Relaxed structures from a DFT study of Zr on Si's site at the 90° Shockley partial in Si (Fd-3m)

They can include metastable forms and reference structures, such as a clean host or a free molecule. Learned potentials proposed many of the starting structures, and made any amorphous part.

The defect in the dipole's cell (Si575Zr, charge +2), relaxed in r2SCAN:
576
Lattice="18.8433 -18.9121 -0.0004 21.0148 18.9121 -0.0003 0 0 15.3992" pbc="T T T"
Si 16.44 -12.999 0.039
Si 23.079 -12.994 0.046
Si 18.659 -12.211 0.036
Si 25.255 -12.16 0.04
Si 11.925 -9.858 0.026
Si 7.479 -6.657 0.049
Si 9.709 -5.79 0.045
Si 30.713 3.356 0.04
Si 30.709 5.779 0.034
Si 32.938 6.652 0.039
Si 26.257 9.062 0.001
Si 21.79 9.849 -0.001
Si 28.497 9.856 0.029
Si 15.176 12.157 0.037
Si 21.759 12.211 0.038
Si 17.346 13.003 0.036
Si 23.975 12.998 0.046
Si 21.003 -16.154 0.097
Si 16.533 -15.362 0.076
Si 9.699 -3.375 0.067
Si 31.773 -2.86 0.123
Si 5.072 -2.75 0.106
Si 37.889 -0.399 0.148
Si 35.328 2.74 0.078
Si 8.647 2.895 0.13
Si 4.34 3.564 0.101
Si 17.239 15.36 0.084
Si 23.872 15.358 0.088
Si 19.42 16.162 0.088
Si 2.478 0.4 0.186
Si 35.598 0.375 0.166
Si 4.737 -0.395 0.257
Si 31.29 -0.576 0.453
Si 9.091 0.618 0.531
Si 11.36 0.625 1.424
Si 29.052 -0.613 1.48
Si 15.742 -0.398 1.695
Si 26.427 -3.591 1.829
Si 13.15 -3.477 1.825
Si 19.896 -3.545 1.837
Si 28.637 -2.896 1.811
Si 15.449 -2.745 1.823
Si 22.13 -2.74 1.834
Si 22.368 -0.386 1.794
Si 18.003 0.389 1.763
Si 24.604 0.419 1.769
Si 18.287 2.738 1.819
Si 24.954 2.761 1.843
Si 11.775 2.908 1.784
Si 20.52 3.547 1.834
Si 13.989 3.595 1.803
Si 14.053 5.935 1.845
Si 15.289 -9.842 1.925
Si 21.942 -9.848 1.92
Si 28.521 -9.798 1.871
Si 17.52 -9.06 1.917
Si 24.139 -9.042 1.912
Si 30.74 -6.784 1.866
Si 17.556 -6.695 1.878
Si 24.161 -6.697 1.876
Si 13.085 -5.858 1.878
Si 19.788 -5.906 1.873
Si 26.367 -5.928 1.855
Si 27.248 3.518 1.863
Si 20.634 5.907 1.871
Si 27.328 5.887 1.898
Si 16.261 6.697 1.867
Si 22.865 6.7 1.881
Si 9.687 6.798 1.863
Si 16.286 9.041 1.908
Si 22.903 9.064 1.918
Si 11.906 9.812 1.869
Si 25.133 9.85 1.93
Si 18.481 9.852 1.915
Si 17.678 -16.147 2.006
Si 19.883 -15.356 2.01
Si 13.083 -13.022 1.969
Si 19.776 -12.998 1.967
Si 15.309 -12.215 1.959
Si 21.977 -12.204 1.963
Si 10.814 -9.029 1.953
Si 10.828 -6.624 1.957
Si 32.921 -5.979 1.958
Si 6.324 -5.888 1.978
Si 32.857 -3.646 2.024
Si 6.25 -3.516 2.016
Si 34.988 -2.757 2.02
Si 8.471 -2.651 2.027
Si 31.945 2.655 2.006
Si 5.438 2.766 2.036
Si 34.169 3.517 1.996
Si 7.569 3.66 2.042
Si 7.506 5.991 1.971
Si 29.594 6.626 1.951
Si 29.611 9.032 1.954
Si 18.444 12.21 1.955
Si 25.113 12.22 1.965
Si 20.644 13.003 1.965
Si 20.532 15.361 2.007
Si 22.734 16.152 2.017
Si 1.387 -0.403 2.092
Si 38.98 0.401 2.072
Si 34.598 -0.412 2.16
Si 5.811 0.42 2.201
Si 32.315 0.317 2.333
Si 8.089 -0.315 2.39
Si 12.372 -0.308 3.42
Si 28.044 0.32 3.469
Si 25.747 -0.393 3.627
Si 14.665 0.403 3.596
Si 25.423 -2.737 3.743
Si 12.026 -2.65 3.741
Si 19.068 -0.402 3.704
Si 21.314 0.41 3.722
Si 14.996 2.748 3.722
Si 17.22 3.529 3.746
Si 10.772 3.756 3.734
Si 18.635 -9.842 3.847
Si 25.225 -9.825 3.842
Si 14.167 -9.05 3.846
Si 20.851 -9.051 3.84
Si 27.424 -9.049 3.797
Si 14.197 -6.669 3.808
Si 20.884 -6.69 3.802
Si 27.427 -6.728 3.783
Si 29.646 -6.047 3.781
Si 16.451 -5.905 3.798
Si 23.099 -5.887 3.795
Si 29.652 -3.742 3.754
Si 16.551 -3.541 3.756
Si 23.203 -3.53 3.762
Si 18.812 -2.755 3.76
Si 28.393 2.666 3.757
Si 21.602 2.762 3.762
Si 23.861 3.556 3.771
Si 17.329 5.885 3.784
Si 23.969 5.918 3.807
Si 10.778 6.061 3.777
Si 12.998 6.741 3.775
Si 19.541 6.693 3.798
Si 26.219 6.693 3.823
Si 13.002 9.062 3.797
Si 19.578 9.054 3.834
Si 15.202 9.833 3.833
Si 21.792 9.848 3.846
Si 21.003 -16.153 3.942
Si 16.551 -15.351 3.926
Si 16.449 -12.989 3.889
Si 23.079 -12.993 3.894
Si 18.666 -12.204 3.886
Si 25.255 -12.159 3.889
Si 11.929 -9.85 3.877
Si 7.479 -6.655 3.898
Si 9.708 -5.789 3.894
Si 9.698 -3.374 3.917
Si 35.35 2.759 3.934
Si 30.725 3.385 3.899
Si 4.34 3.565 3.948
Si 30.716 5.8 3.888
Si 32.947 6.664 3.89
Si 26.255 9.069 3.856
Si 28.497 9.86 3.878
Si 15.172 12.17 3.877
Si 21.762 12.21 3.882
Si 17.348 13.001 3.886
Si 23.977 12.997 3.893
Si 17.243 15.356 3.935
Si 23.877 15.358 3.932
Si 19.423 16.161 3.941
Si 31.783 -2.884 3.965
Si 5.074 -2.75 3.951
Si 37.935 -0.394 4.019
Si 2.483 0.402 4.015
Si 8.646 2.895 3.98
Si 4.739 -0.395 4.096
Si 35.671 0.402 4.065
Si 31.338 -0.605 4.349
Si 9.088 0.617 4.382
Si 29.086 -0.61 5.306
Si 11.357 0.625 5.275
Si 15.737 -0.397 5.548
Si 22.421 -0.384 5.627
Si 17.996 0.392 5.62
Si 24.688 0.407 5.581
Si 11.774 2.907 5.634
Si 28.522 -9.796 5.72
Si 30.742 -6.779 5.717
Si 17.56 -6.69 5.728
Si 24.169 -6.691 5.725
Si 13.085 -5.856 5.728
Si 19.794 -5.901 5.723
Si 26.375 -5.92 5.703
Si 26.442 -3.581 5.672
Si 13.148 -3.475 5.675
Si 19.905 -3.54 5.688
Si 28.656 -2.889 5.657
Si 15.447 -2.744 5.674
Si 22.142 -2.734 5.684
Si 18.283 2.741 5.672
Si 24.975 2.755 5.685
Si 20.517 3.549 5.688
Si 27.273 3.495 5.688
Si 13.988 3.595 5.654
Si 14.052 5.936 5.697
Si 20.631 5.91 5.723
Si 27.339 5.874 5.737
Si 16.263 6.689 5.71
Si 22.862 6.703 5.734
Si 9.686 6.799 5.713
Si 16.292 9.03 5.743
Si 11.906 9.814 5.721
Si 13.09 -13.012 5.82
Si 19.785 -12.991 5.816
Si 15.317 -12.208 5.809
Si 21.985 -12.199 5.813
Si 15.294 -9.836 5.775
Si 21.948 -9.842 5.77
Si 17.525 -9.055 5.767
Si 10.816 -9.024 5.803
Si 24.145 -9.036 5.762
Si 10.828 -6.62 5.808
Si 32.925 -5.981 5.809
Si 6.322 -5.886 5.828
Si 34.185 3.528 5.85
Si 7.505 5.991 5.821
Si 29.597 6.638 5.801
Si 29.611 9.04 5.803
Si 22.902 9.067 5.77
Si 18.485 9.845 5.761
Si 25.131 9.853 5.783
Si 18.455 12.201 5.798
Si 25.11 12.223 5.817
Si 20.652 12.998 5.811
Si 17.696 -16.139 5.857
Si 19.896 -15.348 5.86
Si 32.864 -3.645 5.876
Si 6.247 -3.514 5.866
Si 34.998 -2.757 5.872
Si 8.469 -2.65 5.877
Si 1.431 -0.4 5.936
Si 39.05 0.416 5.913
Si 31.961 2.666 5.856
Si 5.435 2.766 5.885
Si 7.566 3.659 5.891
Si 20.548 15.355 5.85
Si 22.745 16.15 5.863
Si 34.626 -0.409 6.028
Si 5.8 0.419 6.051
Si 8.082 -0.314 6.24
Si 32.337 0.331 6.211
Si 12.368 -0.308 7.27
Si 28.08 0.351 7.294
Si 14.66 0.403 7.447
Si 19.086 -0.401 7.546
Si 25.781 -0.39 7.481
Si 27.428 -9.042 7.647
Si 27.435 -6.719 7.632
Si 29.655 -6.034 7.634
Si 16.453 -5.902 7.647
Si 23.107 -5.882 7.645
Si 29.673 -3.723 7.606
Si 16.553 -3.538 7.604
Si 23.218 -3.524 7.613
Si 18.815 -2.753 7.607
Si 25.446 -2.733 7.594
Si 12.024 -2.65 7.592
Si 21.344 0.407 7.556
Si 14.994 2.748 7.572
Si 28.414 2.689 7.606
Si 21.61 2.76 7.607
Si 17.217 3.535 7.598
Si 23.871 3.549 7.613
Si 10.771 3.756 7.584
Si 17.325 5.893 7.638
Si 10.777 6.061 7.627
Si 12.996 6.744 7.627
Si 19.539 6.696 7.649
Si 13.001 9.067 7.65
Si 16.458 -12.981 7.739
Si 23.081 -12.991 7.745
Si 18.675 -12.198 7.736
Si 25.257 -12.156 7.739
Si 11.932 -9.843 7.727
Si 18.64 -9.836 7.697
Si 25.229 -9.82 7.692
Si 14.17 -9.046 7.696
Si 20.857 -9.046 7.69
Si 7.477 -6.653 7.748
Si 14.199 -6.665 7.658
Si 20.89 -6.685 7.652
Si 9.707 -5.789 7.745
Si 30.743 3.407 7.744
Si 30.721 5.816 7.735
Si 23.972 5.913 7.653
Si 26.225 6.681 7.665
Si 32.954 6.673 7.741
Si 19.576 9.057 7.686
Si 26.257 9.062 7.702
Si 15.213 9.805 7.67
Si 21.79 9.85 7.698
Si 28.495 9.863 7.727
Si 15.196 12.13 7.7
Si 21.76 12.212 7.736
Si 17.362 12.987 7.727
Si 23.975 12.999 7.746
Si 21.004 -16.151 7.796
Si 16.566 -15.342 7.777
Si 9.696 -3.374 7.767
Si 31.809 -2.876 7.826
Si 5.073 -2.749 7.805
Si 38.006 -0.393 7.838
Si 35.37 2.766 7.783
Si 8.644 2.895 7.83
Si 4.342 3.567 7.8
Si 17.27 15.341 7.769
Si 23.874 15.36 7.787
Si 19.445 16.157 7.78
Si 2.481 0.402 7.881
Si 35.779 0.42 7.87
Si 4.737 -0.395 7.955
Si 9.084 0.618 8.232
Si 31.422 -0.588 8.261
Si 11.354 0.625 9.125
Si 29.061 -0.603 9.162
Si 15.741 -0.398 9.393
Si 24.701 0.405 9.432
Si 26.449 -3.578 9.534
Si 13.148 -3.476 9.525
Si 19.906 -3.539 9.535
Si 28.672 -2.889 9.523
Si 15.447 -2.744 9.522
Si 22.143 -2.734 9.53
Si 22.429 -0.384 9.475
Si 18.003 0.391 9.459
Si 18.286 2.741 9.519
Si 24.977 2.754 9.534
Si 11.773 2.907 9.484
Si 20.52 3.548 9.533
Si 27.273 3.491 9.538
Si 13.987 3.595 9.504
Si 14.052 5.934 9.545
Si 15.296 -9.832 9.625
Si 21.949 -9.841 9.621
Si 28.522 -9.794 9.57
Si 17.527 -9.052 9.617
Si 24.148 -9.033 9.612
Si 30.746 -6.765 9.572
Si 17.561 -6.688 9.577
Si 24.172 -6.687 9.576
Si 32.959 -6.049 9.628
Si 13.085 -5.856 9.578
Si 19.795 -5.9 9.572
Si 26.383 -5.917 9.555
Si 20.633 5.909 9.571
Si 27.338 5.872 9.587
Si 29.594 6.641 9.648
Si 16.26 6.698 9.567
Si 22.865 6.701 9.58
Si 9.687 6.8 9.563
Si 16.287 9.042 9.606
Si 22.902 9.065 9.619
Si 11.903 9.824 9.576
Si 18.484 9.848 9.615
Si 25.133 9.85 9.63
Si 17.69 -16.143 9.714
Si 19.892 -15.351 9.714
Si 13.1 -13.003 9.67
Si 19.782 -12.992 9.669
Si 15.324 -12.202 9.66
Si 21.984 -12.198 9.664
Si 10.815 -9.024 9.654
Si 10.828 -6.621 9.658
Si 6.323 -5.887 9.68
Si 32.923 -3.742 9.666
Si 6.247 -3.515 9.718
Si 35.029 -2.78 9.698
Si 8.469 -2.65 9.728
Si 31.988 2.676 9.679
Si 5.437 2.767 9.737
Si 34.202 3.541 9.7
Si 7.568 3.661 9.743
Si 7.506 5.993 9.671
Si 29.609 9.042 9.652
Si 18.45 12.204 9.656
Si 25.111 12.221 9.666
Si 20.648 13.001 9.666
Si 20.539 15.359 9.71
Si 22.74 16.152 9.72
Si 1.411 -0.4 9.803
Si 34.781 -0.419 9.8
Si 39.017 0.408 9.793
Si 5.804 0.42 9.905
Si 32.607 0.39 9.999
Si 8.084 -0.315 10.092
Si 12.371 -0.308 11.119
Si 28.034 0.337 11.241
Si 25.754 -0.416 11.349
Si 14.664 0.403 11.294
Si 12.025 -2.65 11.441
Si 19.08 -0.401 11.39
Si 21.334 0.408 11.396
Si 14.996 2.747 11.421
Si 17.219 3.533 11.446
Si 10.772 3.756 11.434
Si 18.635 -9.843 11.547
Si 25.234 -9.813 11.543
Si 14.167 -9.051 11.546
Si 20.851 -9.052 11.54
Si 27.436 -9.032 11.497
Si 14.198 -6.669 11.508
Si 20.885 -6.691 11.502
Si 27.445 -6.705 11.486
Si 29.664 -5.994 11.492
Si 16.451 -5.905 11.497
Si 23.1 -5.889 11.496
Si 29.729 -3.667 11.489
Si 16.552 -3.54 11.453
Si 23.202 -3.531 11.461
Si 18.813 -2.754 11.454
Si 25.429 -2.754 11.453
Zr 30.689 -0.703 11.46
Si 28.404 2.685 11.461
Si 21.609 2.76 11.455
Si 23.868 3.551 11.46
Si 17.327 5.891 11.488
Si 23.972 5.914 11.502
Si 10.778 6.062 11.477
Si 12.998 6.74 11.474
Si 19.54 6.695 11.499
Si 26.224 6.683 11.514
Si 13.004 9.062 11.496
Si 19.576 9.056 11.538
Si 15.206 9.826 11.538
Si 21.79 9.849 11.547
Si 21.004 -16.151 11.648
Si 16.549 -15.356 11.631
Si 16.448 -12.993 11.592
Si 23.083 -12.988 11.596
Si 18.666 -12.206 11.588
Si 25.26 -12.151 11.589
Si 11.929 -9.85 11.577
Si 7.478 -6.655 11.599
Si 9.707 -5.789 11.595
Si 9.697 -3.374 11.617
Si 31.966 -2.96 11.607
Si 35.349 2.744 11.64
Si 30.739 3.393 11.582
Si 30.714 5.806 11.575
Si 32.947 6.663 11.589
Si 26.257 9.062 11.551
Si 28.496 9.859 11.579
Si 15.18 12.16 11.586
Si 21.759 12.211 11.587
Si 17.354 12.996 11.587
Si 23.975 12.998 11.596
Si 17.247 15.349 11.638
Si 23.873 15.359 11.638
Si 19.428 16.159 11.642
Si 5.072 -2.75 11.656
Si 37.948 -0.395 11.73
Si 2.48 0.403 11.736
Si 8.646 2.895 11.68
Si 4.343 3.568 11.651
Si 4.737 -0.395 11.807
Si 35.684 0.384 11.786
Si 9.088 0.617 12.082
Si 11.358 0.625 12.975
Si 15.741 -0.398 13.243
Si 28.906 -0.497 13.335
Si 22.402 -0.387 13.317
Si 18.003 0.391 13.308
Si 24.659 0.41 13.281
Si 11.775 2.907 13.333
Si 28.521 -9.796 13.42
Si 30.742 -6.777 13.419
Si 17.554 -6.698 13.427
Si 24.165 -6.694 13.426
Si 13.085 -5.858 13.428
Si 19.787 -5.907 13.421
Si 26.372 -5.924 13.409
Si 26.449 -3.588 13.38
Si 13.149 -3.477 13.374
Si 19.898 -3.545 13.384
Si 28.652 -2.835 13.393
Si 15.448 -2.745 13.371
Si 22.133 -2.739 13.381
Si 18.286 2.741 13.369
Si 24.968 2.755 13.382
Si 20.52 3.548 13.382
Si 27.264 3.496 13.394
Si 13.989 3.594 13.353
Si 14.053 5.934 13.395
Si 20.633 5.909 13.421
Si 27.335 5.874 13.435
Si 16.262 6.696 13.417
Si 22.864 6.701 13.43
Si 9.686 6.799 13.412
Si 11.905 9.816 13.415
Si 13.066 -13.048 13.518
Si 19.779 -12.996 13.519
Si 15.297 -12.229 13.509
Si 21.981 -12.202 13.514
Si 15.283 -9.852 13.475
Si 21.945 -9.846 13.47
Si 17.516 -9.065 13.466
Si 10.814 -9.028 13.503
Si 24.142 -9.038 13.462
Si 10.828 -6.623 13.507
Si 32.928 -5.991 13.52
Si 6.323 -5.887 13.53
Si 31.903 2.585 13.529
Si 34.135 3.478 13.543
Si 7.506 5.992 13.521
Si 29.597 6.627 13.5
Si 16.287 9.04 13.458
Si 29.611 9.032 13.503
Si 22.902 9.065 13.469
Si 18.483 9.85 13.467
Si 25.133 9.85 13.48
Si 18.447 12.207 13.509
Si 25.111 12.22 13.516
Si 20.647 13 13.517
Si 17.686 -16.146 13.564
Si 19.889 -15.354 13.564
Si 32.876 -3.665 13.609
Si 6.248 -3.515 13.568
Si 8.469 -2.65 13.578
Si 34.994 -2.744 13.564
Si 39.014 0.406 13.648
Si 5.437 2.766 13.587
Si 7.568 3.66 13.592
Si 20.535 15.357 13.561
Si 22.737 16.15 13.57
Si 1.408 -0.402 13.654
Si 34.46 -0.425 13.659
Si 32.056 0.186 13.674
Si 5.804 0.419 13.756
Si 8.085 -0.315 13.942
Si 12.373 -0.308 14.968
Si 14.666 0.403 15.144
Si 19.077 -0.403 15.241
Si 25.629 -0.396 15.235
Si 27.847 0.387 15.184
Si 27.424 -9.049 15.348
Si 27.427 -6.73 15.335
Si 29.645 -6.046 15.332
Si 16.449 -5.907 15.346
Si 23.092 -5.894 15.346
Si 29.653 -3.741 15.314
Si 16.55 -3.542 15.303
Si 23.195 -3.537 15.311
Si 18.811 -2.756 15.305
Si 25.415 -2.751 15.296
Si 12.027 -2.65 15.291
Si 21.329 0.407 15.252
Si 14.997 2.747 15.271
Si 28.358 2.699 15.338
Si 21.606 2.759 15.305
Si 17.22 3.533 15.297
Si 23.865 3.551 15.312
Si 10.773 3.757 15.283
Si 17.327 5.891 15.338
Si 10.778 6.061 15.326
Si 12.998 6.742 15.323
Si 19.54 6.695 15.349
Si 13.001 9.064 15.344
Si 18.63 -9.848 15.396
Si 25.225 -9.825 15.392
Si 14.163 -9.056 15.395
Si 20.847 -9.056 15.389
Si 14.196 -6.673 15.357
Si 20.879 -6.695 15.351
Si 23.971 5.915 15.352
Si 26.223 6.683 15.366
Si 19.576 9.056 15.387
Si 15.205 9.825 15.387
